First-principles data

HSE06 predicts that a neutral Se vacancy in YInSe3 (R-3) (30-atom cell, from the pure elements) (remark: doubtful: it includes the strain energy of another functional's geometry) has an energy of formation of 2.36 eV.
evGW0@r²SCAN predicts that a v_O^{0} center (site 3 of 5) in monoclinic Ba2VPO7 (Cm, #8) (cell size N_atoms = 33) has a theoretical widest gap in the density of states around EF of 5.643 eV and a theoretical energy of the lowest unoccupied state relative to the highest occupied state of 5.643 eV.
HSE06 gives a Sc_Zr center in a sheet of ZrTiSe2Te2 (site fraction 1/12) (remark: doubtful) an electron work function of 5.00 eV.
HSE06+D3(BJ) predicts that a sheet of PdTeI2 (P21/m) (1 layer) has an E_vac − E_VBM of 6.17 eV.
PBEsol gives a v_P^{0} center in triclinic MnVP2O8F2 (P-1, #2) (cell size N_atoms = 28) (remark: doubtful) a theoretical widest gap in the density of states around EF of 0.388 eV.
rVV10 predicts that a Hf_Ti center in orthorhombic TiClI2 (Ama2, #40) (site fraction 1/8) (remark: doubtful) has a substitutional energy of -0.41 eV.
r²SCAN+D3(BJ) predicts that a free-standing 2D crystal of monoclinic Bi2Sb2Se3Te3 (P2/m, #10) (2-layer) has a cleaving energy of 0.34 J/m2.
PBEsol gives the (10-10) face of hexagonal Y3AuAl3Ge2 (P-62m, #189) (6.0 Å slab) an electron work function of 3.04 eV.